PBE+D3(BJ) predicts that MoW3S8 (space group Pmm2) has a lattice constant a of 3.153 Å, a unit-cell edge length b of 12.12 Å and a lattice parameter c of 5.461 Å.
DFT (PBEsol) gives AgO (space group P42/mmc) (with -0.8% equibiaxial strain applied parallel to (001)) a lattice constant a of 3.201 Å and a lattice parameter c of 5.524 Å.
rev-vdW-DF2 gives SnZnS2 (space group R3m) a lattice constant a of 3.849 Å, a lattice parameter c of 23.27 Å, a density ρ of 4.142 g/cm^3, an average nearest-neighbour interatomic distance of 2.442 Å and a mean interlayer spacing ⟨d⟩ of 7.757 Å.
DFT (PBEsol) gives TiHfN (space group Pmn21) a lattice constant a of 3.118 Å, a unit-cell edge length b of 5.143 Å, a lattice parameter c of 5.071 Å, a density ρ of 9.818 g/cm^3, an average nearest-neighbour interatomic distance of 2.123 Å and a min. internuclear distance of 2.085 Å.
PBE+D3(BJ) gives VTi2S4Se2 (space group P3m1) a lattice constant a of 3.347 Å and a lattice parameter c of 16.95 Å.
DFT (PBE) gives SiGe7 (space group P-43m) a lattice constant a of 5.727 Å.
r2SCAN meta-GGA gives ZnMgSiO4 (space group Imma) a lattice constant a of 5.616 Å, a unit-cell edge length b of 5.757 Å and a lattice parameter c of 8.474 Å.
rev-vdW-DF2 predicts that an As dopant on a S site (next to 3 Ta) in WTaS4 (space group P-6m2) (sublattice concentration 1/16) has a lattice constant a of 3.243 Å, a lattice parameter c of 12.41 Å, an average nearest-neighbor distance at the 3-coordinate dopant site of 2.626 Å and a per-atom volume change ΔV/V0 of 0.673 %.
DFT (PBEsol) predicts that a Ge dopant on a Si site in SnHf2SiO8 (space group I-4m2) (sublattice concentration 1/4) has a lattice constant a of 6.707 Å, a lattice parameter c of 6.405 Å, an average nearest-neighbor distance at the 4-coordinate dopant site of 1.763 Å and a per-atom volume change ΔV/V0 of 0.766 %.
DFT (PBEsol) predicts that Li2BaMgAsPO8 (space group P3) has a lattice constant a of 5.118 Å and a lattice parameter c of 7.150 Å.
DFT (PBEsol) gives Zn2SSe (space group P3m1) a lattice constant a of 3.878 Å and a lattice parameter c of 6.375 Å.
PBE+D3(BJ) gives a Bi dopant on a Zr site in ZrHf2Se6 (space group P-3m1) (sublattice concentration 1/4) a lattice constant a of 3.759 Å, a lattice parameter c of 18.06 Å, an average nearest-neighbor distance at the 6-coordinate dopant site of 2.831 Å and a per-atom volume change ΔV/V0 of 1.115 %.
DFT (PBEsol) predicts that a two-dimensional (2D) nanosheet of Pt3TeSe5 has a lattice constant a of 6.478 Å, a unit-cell edge length b of 11.23 Å, an average nearest-neighbour interatomic distance of 2.517 Å, a thickness excluding van der Waals radii of 2.736 Å and a mean interatomic distance between tellurium and its 3 nearest neighbouring atoms of 2.623 Å.
DFT (PBEsol) gives a Cu dopant on a Pd site (9-fold site) in PdCeMg (space group P-62m) (sublattice concentration 1/9) a lattice constant a of 7.476 Å, a lattice parameter c of 4.038 Å, an average nearest-neighbor distance at the 9-coordinate dopant site of 2.977 Å and a per-atom volume change ΔV/V0 of -0.215 %.
DFT (PBEsol) gives an Al dopant on a Sn site in SiSn (space group R-3m) (with 25% aluminum) a lattice constant a of 4.039 Å, a lattice parameter c of 21.43 Å, an average nearest-neighbor distance at the 4-coordinate dopant site of 2.595 Å and a per-atom volume change ΔV/V0 of -5.455 %.
DFT (PBE) gives WHfN2 (space group P-6m2) a lattice constant a of 2.965 Å and a lattice parameter c of 5.753 Å.